Simulation summary

formula, space group, case, method, remark, result
"germanium-doped Hf0.5Zr0.5O2, antipolar orthorhombic phase (Pbca), dopant concentration 6.25% of cation sites", -, "epitaxially strained to the (001) plane of the polar phase at -3% biaxial strain, in its own lowest-energy orientation, single Hf15Zr15Ge2O64 SQS", r²SCAN, not checked against measurements, shortest lattice parameter of the pseudocubic cell 4.878 angstrom; length of the middle pseudocubic axis 5.143 angstrom; longest edge of the pseudocubic cell 5.251 angstrom
amorphous phase of In-Ga-Zn-O with 2:3:1 cation stoichiometry, -, "O atom (bonded to 2 In and 2 Ga; 3.81 Å from the defect) at an O vacancy holding one H (charge -1; as H on metal; the missing O was bonded to 2 In and 1 Ga; nearest metals Ga at 1.8 Å, In at 2.2 Å, In at 2.2 Å, Ga at 3.4 Å and In at 3.5 Å)", HSE06 on r2SCAN geometries, "such values missed their lab check; a learned potential made the glass; it may ionize in a larger cell; metals trap two of the electrons, and in HSE06 such forms are almost never as stable as charge +1; includes a lasting rearrangement of the glass; the sign means little, as η is near 1", ¹⁷O quadrupolar coupling constant C_Q 2.36 MHz
Ru(0001) with 4.0 O per nm² on its terrace, -, "etch step *RuO + *O → RuO2(g) (the Ru is an adatom, and takes O from the terrace), 1.01 nm² cell", r2SCAN+rVV10, not checked against measurements, reaction barrier 0.46 eV; backward barrier from the adsorbed product state 0.31 eV
InGaZnO4 (IGZO), No. 10, "O-Si pair (O_i–Si_Ga), Ga and Zn ordered in rows, charge -1, C1 symmetry, local vibrational mode: the highest of 4", RPBE at r2SCAN's lattice, "its lab check passed, but had no case like this", harmonic frequency 909 cm^-1
h-boron nitride, No. 194, "H-vacancy pair (H_i–V_B), at the measured lattice, charge 0, Cs symmetry, local vibrational mode: the only one, mainly a stretch of N-H", r²SCAN, -, harmonic frequency 3323 cm^-1; ω_harm (defect H → D) 2433 cm^-1; harmonic wavenumber after ¹⁴N → ¹⁵N isotope substitution at an N site 1.02 Å from the defect H atom 3315 cm^-1
the aqueous cleavage of the Si-N bond of Si(NH2)3-NHSiH3 (a cluster model of silicon nitride) by acetic acid, -, "3 further explicit waters, etchant at 1 mol/L, associative path", r2SCAN-D4/SMD//B3LYP-D4, this method missed its lab check, "free energy of adduct intermediate IM3 with respect to the isolated reactants at 25 °C -21.9 kJ/mol; ΔG(separated reactants → adduct Int4) at 25 °C 19.9 kJ/mol; free-energy difference at 25 °C (fifth intermediate, an adduct, minus separated reactants) 7.1 kJ/mol; G(TS6, Si-N breaking) − G(separated reactants) at 25 °C 16.7 kJ/mol; ΔG(separated reactants → product complex) at 25 °C -51.1 kJ/mol"
InSb (indium antimonide), No. 216, "Bi_Sb at the (111) intrinsic stacking fault, defect charge of 0", r2SCAN (VASP), -, "Bader charge of Bi at the site nearest the fault plane -0.4 e; minimum Bi–In separation for the site nearest the fault plane 2.898 angstrom; off-center displacement of Bi at the site closest to the fault plane 0.01 angstrom; Q_Bader(Bi), far from the fault -0.4 e; shortest Bi–In bond length far from the fault 2.894 angstrom; off-center displacement of Bi far from the fault 0.00 angstrom"
4H-silicon carbide, No. 186, "migration of the S_Si–V_Si pair, path: the lowest for long-range travel within one plane, charge -2", r²SCAN, a rival form or path lies close; not checked against measurements, "migration volume ΔVm = ∂Em/∂P 1.1 Å3; slope of migration energy vs. tensile biaxial strain in the (001) plane -60 meV/%; min. dE_m/dε over orientations (uniaxial stress ∥ [100], tensile ε > 0) -77 meV/%; max. dE_m/dε over orientations (uniaxial stress ∥ [100], tensile ε > 0) 56 meV/%"
α-molybdenum ditelluride, -, C dopant on a Te site, DD-RSH-CAM, -, dNN(C–Mo) at q = -1 1.99 angstrom; C dopant offset from the lattice site at q = -1 0.99 angstrom
Mo(CO)6 adsorbed on a bare TiSi2 (C54) (001) slab, -, molecularly adsorbed at 0.64 per nm², r2SCAN+rVV10, "the thin slab distorts; the surface is metastable, as it has a lower form; at best metastable, as a reacted form is lower in r2SCAN+rVV10", closest bonding distance of adsorbate C to surface Ti 2.13 angstrom; closest bonding distance of adsorbate O to surface Ti 2.14 angstrom; closest bonding distance of adsorbate C to surface Si 1.90 angstrom; closest bonding distance of adsorbate O to surface Si 1.76 angstrom; largest change in d(C–O) from the free to the adsorbed molecule 0.342 angstrom; largest change in d(Mo–C) from the free to the adsorbed molecule 0.209 angstrom
"Mo (110), bare", -, "reaction Ru(tmm)(CO)3 → C7H5O3Ru* + H* (by C-H scission; Ru(tmm)(CO)3 = tricarbonyl(trimethylenemethane)ruthenium) at a full inhibitor layer of 3-hexyne (bound by hexyne → C6H9* + ½ H2; 3.3 per nm²), less one molecule per cell,, 1.54 nm² supercell", rev-vdW-DF2//r2SCAN+rVV10, not checked against measurements; an unconfirmed saddle, "ETS − E(separated reactants) 0.01 eV; reaction barrier from the adsorbed state 1.27 eV; change in transition-state energy due to the inhibitor (inhibited − uninhibited, most favorable site on each) 4.61 eV"
diamond-cubic Ge, Fd-3m, "Si on Ge's site, in its lowest form at each charge", HSE06, -, "relaxation volume ΔV_rel of the 0 charge state -3.5 Å3; biaxial strain coefficient of the formation energy, (001) plane, tensile strain positive, charge state q = 0 20 meV/%; dE_f/dε (uniaxial stress ∥ [110], tensile ε > 0, q = 0) 10 meV/%"
"W(NtBu)2(NMe2)2 adsorbed on hydroxylated monoclinic HfO2(-111), with 2.3 terminal OH and 2.3 bridging OH per nm²", -, molecularly adsorbed at 0.57 per nm², r2SCAN+rVV10, "at best metastable, as a reacted form is lower in r2SCAN+rVV10", adsorbate net charge from Bader analysis 0.10 e; vacuum level shift upon adsorption -0.66 eV
rutile SnO2, P42/mnm, interstitial Na, HSE06 + a hydrogenic model with r2SCAN's band mass, a lower state may be missing; the host's gap may be too narrow; this method missed its lab check, ε(+1/0) − Ev 2.84 eV; Ec − ε(+1/0) 0.03 eV
solid Ru(C7H4BrO2)(acac)2 (C7H4BrO2 has SMILES O=c1ccc(Br)ccc1[O-]), -, "molecules packed in space group P21, Z(primitive) = 2", rev-vdW-DF2, -, ρ_calc 1.840 g/cm^3; unit-cell length along the unique axis 7.789 angstrom
"stack of α-In2Se3-type Ga2Se3 (fourfold side up), α-In2Se3-type Ga2Se3 (fourfold side up) and α-In2Se3-type Ga2Se3 (fourfold side down) (bottom to top) in AcBbA BaCcB CaAbC stacking", -, "stacking notation starts at the bottom, capitals mark anions", LDA, "not checked against measurements; rough, as the gap is nearly or fully closed", E_VBM − E_vac (top side) -5.433 eV; conduction-band minimum (CBM) measured from the upper-surface vacuum level -5.416 eV
Al2Ca, No. 227, vacancy on the Ca sublattice, r²SCAN, -, "ΔV_rel, 192-site supercell -6.5 Å3; d_min(vacancy–Ca) 3.28 angstrom"
individual Pt adatom on Pt(111) with a 25% monolayer coverage of O, -, -, PBEsol, "the same calculation in r2SCAN+rVV10 missed its lab check on metal adatoms; the adatom is metastable, as it's lower once it enters or rearranges the surface; the added element's arrangement is assumed", "adatom adsorption energy, E_ads = E(slab+atom) − E(slab) − E(atom) -4.526 eV"
a-MoO3 with 4.1 OH/nm² (Mo native oxide model), -, "reaction O-H* + MoOF4 → O-MoOF3* + HF, A = 1.46 nm², P = 10 Pa", transition-state theory on optB88-vdW//r2SCAN+rVV10, "r2SCAN+rVV10 missed its lab check on sticking probabilities; a lower path may exist; from a constrained structure, not a true saddle; one patch of a glass that a learned potential made; with estimated vibrations", activation energy for reaction out of the adsorbed state from the Arrhenius equation at 250 °C 0.61 eV; log10(k/s⁻¹) from the adsorbed state at 250 °C 7.1; log10 of the reactive sticking coefficient at 250 °C -2.0
Hf(NEtMe)4 adsorbed on α-quartz SiO2(0001) with 9.7 geminal silanols per nm², -, molecularly adsorbed at 0.70 per nm², r2SCAN+rVV10, "this method missed its lab check; at best metastable, as a reacted form is lower in r2SCAN+rVV10", E_ads (negative for stable adsorption) -0.84 eV
the product complex of the gas-phase reaction CH3CH2SH + Si(OCH3)(OSiH3)3 → CH3OH + Si(OSiH3)3(SCH2CH3), -, singlet; second reactant: a molecular model of a methoxy group; surface modeled: silica, r2SCAN-D4//ωB97X-D3(BJ), not checked against measurements, enthalpy at 298 K with respect to the infinitely separated reactants 27.4 kJ/mol
reaction Al(CH3)(Cp)* → Al(CH3)* + (Cp)* on Al-terminated θ-CuAl2(001), -, -, harmonic transition-state theory on RPBE//rev-vdW-DF2, a bond is so stretched that an adsorbate may be little more than its pieces, "200 °C forward rate constant, log10(k/s⁻¹) 12.4; 300 °C forward rate constant, log10(k/s⁻¹) 12.4; 400 °C forward rate constant, log10(k/s⁻¹) 12.3"
amorphous Ga-Zn-O with Ga:Zn = 5:1, -, "O atom (bonded to 3 Ga and 1 Zn; 2.14 Å from the defect) at an O vacancy holding two H (charge 0; as two H on metals; the missing O was bonded to 3 Ga; nearest metals Ga at 1.6 Å, Ga at 2.0 Å, Ga at 2.1 Å, Ga at 3.5 Å and Ga at 3.5 Å)", HSE06 on r2SCAN geometries, such values missed their lab check; a learned potential made the glass, ¹⁷O quadrupolar coupling constant C_Q 2.25 MHz
an isolated pair of neutral O and K atoms, -, lowest electronic state found, scalar-relativistic r2SCAN, -, relative energy E_rel of the second-lowest vs. the lowest electronic configuration found at 0.15 Å 0.45 eV; relative energy E_rel of the second-lowest vs. the lowest electronic configuration found at 0.2 Å 0.20 eV; relative energy E_rel of the second-lowest vs. the lowest electronic configuration found at 0.25 Å 0.34 eV; relative energy E_rel of the second-lowest vs. the lowest electronic configuration found at 0.3 Å 0.19 eV; relative energy E_rel of the second-lowest vs. the lowest electronic configuration found at 0.35 Å 0.60 eV; relative energy E_rel of the second-lowest vs. the lowest electronic configuration found at 0.45 Å 0.76 eV